Simulation summary

| compound | space group | system | theory | remark | result | expt. |
|---|---|---|---|---|---|---|
| AgAlTe2 | I-42d | -0.8% uniaxial strain along [110] | HSE | - | calculated direct band gap 2.066 eV | unstrained AgAlTe2 (chalcopyrite, I-42d): band gap 2.35 eV |
| LaSbO4 (lanthanum orthoantimonate) | No. 15 | - | r²SCAN | - | static dielectric constant ε0 14 | - |
| Na2MoBr6 | No. 148 | uniaxial strain ε = -4.5% along [11-20] | SOGGA | - | total magnetic moment per atom 0.2 μB per atom | - |
| LaNiCuGa | No. 160 | uniaxial strain ε = -3% along [1-100] | HSE03 | - | DOS near EF (about ±0.2 eV) 0.593 states/eV per atom; Fermi-surface average of vF 4.486 10⁵ m/s; strain energy Es 5.007 meV/atom; axial stress under uniaxial loading (tensile positive) -3.154 GPa | - |
| β-MgAgSb | P4/nmm | +0.75% biaxial strain in the (100) plane | GGA-PBEsol | without LO-TO splitting | highest Γ-point phonon frequency 209 cm-1 | - |
| Y2ScInN4 | No. 99 | - | PBEsol on HSE06 bands+SOC | - | isotropically averaged hole mobility (T = 300 K) 105.3 cm² V⁻¹ s⁻¹; 300 K ab-plane hole mobility μh 147.7 cm² V⁻¹ s⁻¹; average hole mobility in the strained plane at 300 K 147.7 cm² V⁻¹ s⁻¹ | - |
| In3Ga5P2As6 | No. 160 | at p = 3 GPa | GGA-PBEsol | without LO-TO splitting | highest Γ-point phonon frequency 364 cm-1 | - |
| Ta3FeRh2 | No. 123 | - | OFR2 | - | heat of formation -0.3 eV/atom | - |